Computed values

- KTlSrCl6 [P-31c]: r2SCAN+rVV10 number of electrons in occupied 3p states per K atom 6.0, DOS-weighted average of E − E_VBM over occupied K 3p states -10.84 eV, number of electrons in occupied 6s states per Tl atom 1.0, DOS-weighted average of E − E_VBM over occupied Tl 6s states -5.30 eV, number of electrons in occupied 6p states per Tl atom 1.3, number of electrons in occupied 3p states per Cl atom 5.6
- GaCo5Y5 [Cmcm]: DFT-r2SCAN number of electrons in occupied 4p states per Ga atom 2.6, centroid of the occupied Ga 4p PDOS (E_F = 0) -2.62 eV
- Y7PS5 [C2/m]: DFT-r2SCAN number of electrons in occupied 4d states per Y atom 2.2, number of electrons in occupied 3p states per P atom 3.9, centroid of the occupied P 3p PDOS (E_F = 0) -3.41 eV, number of electrons in occupied 3p states per S atom 4.6, centroid of the occupied S 3p PDOS (E_F = 0) -5.45 eV
- La2Pd9Al [Cmmm]: DFT-r2SCAN number of electrons in occupied 3p states per Al atom 2.0, centroid of the occupied Al 3p PDOS (E_F = 0) -3.29 eV
- IrBaO4 [P-1]: DFT-r2SCAN number of electrons in occupied 5p states per Ba atom 5.9, DOS-weighted average of E − E_VBM over occupied Ba 5p states -11.62 eV, number of electrons in occupied 5d states per Ir atom 6.1, DOS-weighted average of E − E_VBM over occupied Ir 5d states -5.09 eV, number of electrons in occupied 2p states per O atom 4.9, DOS-weighted average of E − E_VBM over occupied O 2p states -3.57 eV
- Ba4Au3Ge [Pmm2]: DFT-r2SCAN number of electrons in occupied 4p states per Ge atom 3.9, centroid of the occupied Ge 4p PDOS (E_F = 0) -1.44 eV
- C10H8I3N2Sb [P-1]: r2SCAN+rVV10 number of electrons in occupied 5p states per Sb atom 2.2, DOS-weighted average of E − E_VBM over occupied Sb 5p states -3.56 eV, number of electrons in occupied 2p states per C atom 2.6, DOS-weighted average of E − E_VBM over occupied C 2p states -5.64 eV, number of electrons in occupied 5p states per I atom 5.4, DOS-weighted average of E − E_VBM over occupied I 5p states -1.37 eV
- Cu10LaSr [Pmmm]: DFT-r2SCAN number of electrons in occupied 5d states per La atom 2.5, centroid of the occupied La 5d PDOS (E_F = 0) -2.83 eV, number of electrons in occupied 4f states per La atom 0.2, centroid of the occupied La 4f PDOS (E_F = 0) -2.55 eV, number of electrons in occupied 3d states per Cu atom 9.8, centroid of the occupied Cu 3d PDOS (E_F = 0) -3.16 eV
- CoSm2Ge2 [C2/m]: DFT-r2SCAN number of electrons in occupied 5d states per Sm atom 2.2, centroid of the occupied Sm 5d PDOS (E_F = 0) -2.14 eV, number of electrons in occupied 3d states per Co atom 7.8, centroid of the occupied Co 3d PDOS (E_F = 0) -2.05 eV, number of electrons in occupied 4s states per Ge atom 1.4, centroid of the occupied Ge 4s PDOS (E_F = 0) -8.67 eV
- Al2GaMg [P4/mmm]: DFT-r2SCAN number of electrons in occupied 4s states per Ga atom 1.3, centroid of the occupied Ga 4s PDOS (E_F = 0) -6.16 eV, number of electrons in occupied 4p states per Ga atom 2.5, centroid of the occupied Ga 4p PDOS (E_F = 0) -3.76 eV, number of electrons in occupied 3p states per Al atom 2.3, centroid of the occupied Al 3p PDOS (E_F = 0) -4.08 eV
- ScBiSr2O6 [R-3]: DFT-r2SCAN number of electrons in occupied 2p states per O atom 5.1, DOS-weighted average of E − E_VBM over occupied O 2p states -1.48 eV
- Sc2Pd2Al [Immm]: DFT-r2SCAN number of electrons in occupied 3d states per Sc atom 1.7, centroid of the occupied Sc 3d PDOS (E_F = 0) -2.17 eV, number of electrons in occupied 4d states per Pd atom 9.3, centroid of the occupied Pd 4d PDOS (E_F = 0) -3.94 eV, number of electrons in occupied 3p states per Al atom 2.6, centroid of the occupied Al 3p PDOS (E_F = 0) -2.68 eV
- InPdLa [P-62m]: DFT-r2SCAN number of electrons in occupied 5s states per In atom 1.2, centroid of the occupied In 5s PDOS (E_F = 0) -5.49 eV, number of electrons in occupied 5p states per In atom 2.0, centroid of the occupied In 5p PDOS (E_F = 0) -2.05 eV
- AuAg2Y2 [I4/mmm]: DFT-r2SCAN number of electrons in occupied 4d states per Y atom 2.2, centroid of the occupied Y 4d PDOS (E_F = 0) -2.40 eV, number of electrons in occupied 4d states per Ag atom 9.8, centroid of the occupied Ag 4d PDOS (E_F = 0) -5.20 eV, number of electrons in occupied 5d states per Au atom 9.6, centroid of the occupied Au 5d PDOS (E_F = 0) -5.01 eV
- Sn3PdNi2La3 [P-62m]: DFT-r2SCAN number of electrons in occupied 4d states per Pd atom 9.2, centroid of the occupied Pd 4d PDOS (E_F = 0) -3.71 eV, number of electrons in occupied 5s states per Sn atom 1.3, centroid of the occupied Sn 5s PDOS (E_F = 0) -7.71 eV, number of electrons in occupied 5p states per Sn atom 2.7, centroid of the occupied Sn 5p PDOS (E_F = 0) -2.68 eV
- Zr2MgN [R3m]: DFT-r2SCAN number of electrons in occupied 4d states per Zr atom 2.9, centroid of the occupied Zr 4d PDOS (E_F = 0) -2.26 eV, number of electrons in occupied 2p states per N atom 4.0, centroid of the occupied N 2p PDOS (E_F = 0) -5.34 eV